When gamma-BiB3O6 (P21/c) is calculated with DFT (r2SCAN), the computed least direct gap with spin-orbit coupling is 3.50 eV.
When orthorhombic CdNa$_{2}$Te$_{2}$ (Ibam) is calculated with r²SCAN+rVV10, the computed least direct gap with spin-orbit coupling is 1.76 eV.
When NaBaPaO4 (Imma) is calculated with DFT (r2SCAN), the computed least direct gap with spin-orbit coupling is 3.56 eV.
We ran r²SCAN+rVV10 on ScInSnF6 (P3m1) and found that its computed least direct gap with spin-orbit coupling is 3.50 eV.
We ran DFT (r2SCAN) on rhombohedral Nb$_{3}$SbP$_{6}$O$_{24}$ (R3) and found that its computed least direct gap with spin-orbit coupling is 1.97 eV.
When orthorhombic TaAg$_{2}$RbS$_{4}$ (Ama2) is calculated with r²SCAN+rVV10, the computed least direct gap with spin-orbit coupling is 2.38 eV.
When CuIrS2 (P1) is calculated with DFT (r2SCAN), the computed least direct gap with spin-orbit coupling is 0.85 eV.
When Ca3SbP (P21/c) is calculated with r²SCAN+rVV10, the computed least direct gap with spin-orbit coupling is 1.72 eV.